Compound  Space group  Case  Method  Remark  Isotropic ⁶³Cu HFCC [MHz]
wurtzite zinc oxide  -  Si_Zn–Cu_Zn complex, charge +2, spin 1/2, about C1 symmetry, nucleus: Cu with 3 O at 1.88 to 1.89 Å, part of the defect and with the most spin  DD-PBE0 on HSE06 geometries  transition-metal guests' couplings missed their lab check; much of the isotropic part may be the PAW potential's error; the orbital term is left out, and may be large  -259
quartz (silica)  P3₂21, #154  Cuᵢ–Zr_Si complex, charge 0, spin 1/2, about C1 symmetry, nucleus: Cu with 3 O at 2.13 to 2.44 Å and 1 Zr at 2.61 Å, part of the defect and with the most spin  PBEsol on HSE06 geometries  transition-metal guests' couplings missed their lab check; this charge is never the stable one; much of the isotropic part may be the PAW potential's error; the orbital term is left out, and may be large  4247